PET-OMat-S (machine-learned potential) run on trigonal Cd2HgS2Se (P3m1, no. 156) finished: formation energy = -0.46 eV/atom
DFT (LDA) run on hexagonal molybdenum phosphide (MoP) (P6_3/mmc, no. 194) (remark: doubtful: it includes the strain energy of another functional's geometry) finished: formation energy = -0.73 eV/atom
DFT-PBE run on Sn2Si6C7Ge (P3m1) finished: formation energy = 0.29 eV/atom
DFT-r2SCAN run on monoclinic W4TeS3Se4 (Pm, no. 6) (remark: doubtful: it includes the strain energy of another functional's geometry) finished: formation energy = -0.64 eV/atom
PET-OMat-S+D3(BJ) (machine-learned potential) run on monoclinic Li3PSeS3 (Cm, no. 8) finished: formation energy = -0.98 eV/atom
MACE-MPA-0 (machine-learned potential) run on hexagonal HfZrN2 (P-6m2, no. 187) finished: formation energy = -1.75 eV/atom
DFT (LDA) run on vulcanite copper monotelluride, 2D sheet, 1 layer (remark: doubtful: it includes the strain energy of another functional's geometry) finished: formation energy = 0.01 eV/atom
PET-OMAD-S (machine-learned potential) run on hexagonal cesium magnesium chloride (P6_3/mmc, no. 194) finished: formation energy = -2.03 eV/atom
SevenNet-0+D3(BJ) (machine-learned potential) run on monoclinic magnesium metasilicate (MgSiO3) (C2/m, no. 12) finished: formation energy = -2.89 eV/atom [measured: MgSiO3 (phase not stated): formation enthalpy -370.2 kcal/mol (298 K)]
DFT-r2SCAN run on PbSnSTe (R3m) (remark: doubtful: it includes the strain energy of another functional's geometry) finished: formation energy = -0.44 eV/atom
DFT-PBE run on orthorhombic Na2AuSb (Cmcm, no. 63) finished: formation energy = -0.46 eV/atom
DFT-PBE run on monoclinic Ta2NbVO10 (Pm, no. 6) finished: formation energy = -2.64 eV/atom